First-principles data

Zn$_{4}$In$_{2}$O$_{7}$ [P6$_{3}$/mmc] by r²SCAN → energy of formation -1.64 eV/atom
molybdenum diboride [P6$_{3}$/mmc] by r2SCAN+rVV10 → energy of formation -0.35 eV/atom; vs expt.: MoB2 (hexagonal, P6/mmm): formation enthalpy = -96.2 kJ/mol (298 K)
Ba$_{6}$Ga$_{3}$O [Cmc2$_{1}$] by r²SCAN → energy of formation -0.78 eV/atom
Mg4Te3Se [Pmn21] by r²SCAN → energy of formation -1.16 eV/atom
K$_{2}$NaAlAs$_{2}$ [Ibam] by r2SCAN+rVV10 → energy of formation -0.73 eV/atom
GaPO4 [C2221] by B3LYP → energy of formation -2.29 eV/atom; vs expt.: GaPO4 (trigonal, P3121): formation enthalpy = -1413 kJ/mol
Mn$_{3}$Co$_{4}$Ge [I4/mmm] by r²SCAN → energy of formation -0.09 eV/atom
GeSbSe [Pnna] by HSE06+D3 → energy of formation -0.12 eV/atom
BaMgTe$_{2}$O$_{7}$ [Ama2] by HSE06 → energy of formation -1.80 eV/atom
ordered HgTe$_{0.875}$Se$_{0.125}$ [F$\bar{4}$3m] by r2SCAN+rVV10 → energy of formation -0.17 eV/atom
Y2MgCu2 [P4/mbm] by r²SCAN → energy of formation -0.23 eV/atom
PbIn$_{2}$S$_{4}$ [Pnma] by r2SCAN+rVV10 → energy of formation -0.77 eV/atom
sodium heptafluoroniobate(V) [P$\bar{1}$], non-spin-polarized by r²SCAN → energy of formation -3.30 eV/atom
Zn$_{3}$BeS$_{4}$ [R3m] by r2SCAN+rVV10 → energy of formation -1.01 eV/atom
beta-lithium gallium oxide by r²SCAN → energy of formation -2.22 eV/atom
LiCuCO$_{3}$ [Ibca] by HSE06 → energy of formation -1.42 eV/atom
Tm$_{3}$S$_{4}$ [Cmmm] by r2SCAN+rVV10 → energy of formation -2.40 eV/atom
In$_{3}$PS$_{3}$ [Pmn2$_{1}$] by LAK → energy of formation -0.72 eV/atom
BaSr$_{2}$Au$_{2}$ [R$\bar{3}$] by r²SCAN → energy of formation -0.66 eV/atom
monazite-type strontium chromate(VI) by r²SCAN → energy of formation -2.55 eV/atom; vs expt.: formation enthalpy = -1435 kJ/mol, or -2.479 eV/atom (monoclinic)
CaSe [P63/mmc] by HSE06 → energy of formation -2.08 eV/atom; vs expt.: CaSe (Fm-3m): formation enthalpy = -383.1 kJ/mol (powder, 298.15 K, recalculated from old calorimetry, sample of doubtful quality, solution calorimetry)
Bi$_{2}$ScS$_{4}$Cl [C2/m] by r2SCAN+rVV10 → energy of formation -1.15 eV/atom
MnP-type rhodium monosilicide by r²SCAN → energy of formation -0.84 eV/atom; vs expt.: RhSi (P213): formation enthalpy = -0.63312 eV/atom
Mg$_{2}$BiN [Pnma] by HSE06 → energy of formation -0.31 eV/atom